| compound | symmetry | theory | remark | energy of formation [eV per atom] |
|---|---|---|---|---|
| Mg2TeCl2 | R-3m | vdW-DF3-opt1 | - | -1.52 |
| Au2Ag4InSn3 | Amm2, No. 38 | r²SCAN | - | 0.05 |
| MgNiSn2 | Cmmm, No. 65 | GAM | doubtful: it includes the strain energy of another functional's geometry | 0.09 |
| Mg2CdZnO4 | Cm | DFT-LDA | doubtful: it includes the strain energy of another functional's geometry | -2.19 |
| ordered In0.875Al0.125P | Fmm2, No. 42 | r²SCAN+SOC | - | -0.42 |
| MgAu2Ga | P63/mmc, No. 194 | PET-OMat-S (machine-learned potential) | - | -0.43 |
| Ti5Co6Cu | Immm, No. 71 | PET-OMat-S (machine-learned potential) | - | -0.35 |
| TiCu3Al2 | P63/mmc, No. 194 | GGA-PBEsol | - | -0.28 |
| Cs4RuO4 | I4/m, No. 87 | MACE-MPA-0 (machine-learned potential) | not the ground state | -1.28 |
| BiSb2GaSe6 | Cm | BEEF-vdW | doubtful: it includes the strain energy of another functional's geometry | -0.32 |
| Ag2GeTe3 | Imm2, No. 44 | optB88-vdW | doubtful: it includes the strain energy of another functional's geometry | 0.00 |
| Hf2TaAg | Ama2, No. 40 | HSE | doubtful: it includes the strain energy of another functional's geometry | 0.17 |
| SrCaAl4Po8 | P422 | HSE | - | -0.72 |
| Ag10Zn2AsP | I4/mmm, No. 139 | HSE | - | 0.07 |
| TiNbMo2N4 | P-6m2, No. 187 | MACE-MPA-0 (machine-learned potential) | - | -0.82 |
| ordered Zr0.6Ti0.4O | C2/m, No. 12 | r²SCAN | - | -2.74 |